Computed values

compound, case, theory, remark, closest Al···F contact distance [Å], change in bond vectors far from the dopant atoms (mean) [Å]
a free-standing (-111) film of 6 cation layers cut from monoclinic (P21/c) HfO2, "bare, doped with 1 Al for Hf and 1 F for O per 44 Å² cell, dopants in the second cation layer", r²SCAN+rVV10, not checked against measurements, 2.32, 0.01